Calculated properties

At the B2GP-PLYP-D3(BJ)//ωB97X-D3(BJ) level, the gas-phase dissociative electron attachment e⁻ + IrMeF → IrF⁻ + CH3 (remark: not checked against measurements; a ground state's spin is unsure) shows a thermochemical threshold energy at 0 K of 1.11 eV.

According to LAK on r2SCAN geometries, an In atom (bonded to 5 O; 2.20 Å from the defect) at an O vacancy (charge +2; the missing O was bonded to 2 In and 2 Zn; nearest metals Zn at 2.0 Å, In at 2.2 Å, In at 2.5 Å, Zn at 2.6 Å and Ga at 3.1 Å) in InGaZnO4 with an amorphous structure (remark: such values missed their lab check, which had only other elements; a learned potential made the glass; includes a lasting rearrangement of the glass) has a quadrupole coupling C_Q of ¹¹⁵In of 267 MHz.

According to PBEsol ΔSCF on r2SCAN+rVV10 geometries, an O atom (bonded to C, and to Mo of the surface; accepting an H bond from O) of intact adsorbed acetylacetone (enol) on clean Mo(110) surface (adsorbed at an areal density of 0.89/nm²) (remark: its lab check passed, but had no case like this) has a core-level O 1s binding energy (from the Fermi level, calibrated to one measured line) of 531.34 eV.

At the HSE06 (partly with r2SCAN force constants) + T-matrix and Boltzmann transport level, the point defect Cd_Al in sapphire (aluminum oxide) (charge state -1, free-carrier scattering neglected, defect concentration 1 × 10²⁰ cm⁻³, directionally averaged) (remark: the same calculation in r2SCAN missed its lab check on dopants that give free carriers; the defect's scattering is probably a little low; may not be converged in the phonon mesh) shows a lattice thermal conductivity at 300 K (with only the defect's force-constant change) of 32.0 W/(m K).

According to HSE, the point defect Cr_In in bixbyite indium(III) oxide (Ia-3) (In site with O coordination number 6 and average bond distance 2.19 Å, supercell moment 1 μB for charge +2, 2 μB for charge +1) has a transition level above valence band (+2/+1) of 0.62 eV and a transition level below conduction band (+2/+1) of 1.99 eV.

At the rev-vdW-DF2 level, SiHCH3 adsorbed on CoSi(100) exposing both Co and Si atoms (remark: this method missed its lab check; some starts fell apart, so it may be short-lived) shows a formation energy (against CH4(g), SiH4(g) and H2(g)) of -0.85 eV.

At the r2SCAN ΔSCF on r2SCAN+rVV10 geometries level, an Al atom (bonded to 2 C and Cl, and to O of the surface) of intact adsorbed AlMe2Cl on α-cristobalite SiO2(101) with 4.9 single silanols per nm² (coverage 0.61 per nm²) (remark: not checked against measurements) shows a core-level Al 2p3/2 binding-energy shift (relative to Al bonded to 2 C and Cl in gaseous AlMe2Cl) of -1.21 eV, an initial-state part of the Al 2p3/2 shift (relative to Al bonded to 2 C and Cl in gaseous AlMe2Cl) of -0.42 eV and a final-state (screening) part of the Al 2p3/2 shift (relative to Al bonded to 2 C and Cl in gaseous AlMe2Cl) of -0.79 eV.

At the PBEsol ΔSCF on HSE06 geometries level, the mean line of the regular Ga atoms inside the GaN in a stack of pseudomorphic Al0.25Ga0.75N on GaN(0001) (remark: one small model of the interface; the alloy is an ordered stand-in) shows a difference of the Ga 2p binding energy from that of gaseous GaCl3 (the solid's counted from the valence band maximum of GaN, and the gas's from the vacuum level) of -10.24 eV.

According to RPBE on rescaled rev-vdW-DF2 geometries, substitutional Ti at the Ru site 4.2 Å below the Al/Ru-terminated RuAl(110) surface (remark: the same calculation in rev-vdW-DF2 missed its lab check on pure metals) has a substitution energy (Ti taken from solid Ti, Ru returned to solid Ru) of -0.05 eV.

At the HSE level, Ti on Ge's site in rutile GeO2 (P42/mnm) (in its lowest form at each charge) (remark: the supercell may bias an open shell's anisotropy; not checked against measurements) shows a lowest principal value of the elastic dipole (positive if it expands the crystal) (charge -1, Fermi level at the valence band top) of 4.5 eV, a middle principal value of the elastic dipole (positive if it expands the crystal) (charge -1, Fermi level at the valence band top) of 12.1 eV and a highest principal value of the elastic dipole (positive if it expands the crystal) (charge -1, Fermi level at the valence band top) of 14.5 eV.

At the r2SCAN + T-matrix and Boltzmann transport level, the point defect Pt_Si in diamond cubic silicon (Fd-3m) (q = +1, 1 unpaired spin, without phonon-carrier scattering) (remark: this method missed its lab check on dopants that give free carriers; leaves out scattering by the defect's spin or reorientation; rough, as its electronic state depends on the k-points) shows a threshold defect concentration (lowering the lattice thermal conductivity at 300 K by 10%) of 6.9e+17 cm⁻³ and a threshold defect concentration (lowering the lattice thermal conductivity at 300 K by 50%) of 2.1e+19 cm⁻³.

According to HSE, the point defect N_i in beta-gallium(III) oxide (charge +1, spin 1, about Cs symmetry, nucleus: O with 4 Ga at 1.89 to 2.10 Å, 2.81 Å from the atom with the most spin, mean of 2 alike) has a net p spin on the atom (in its PAW sphere) of 0.021 electrons.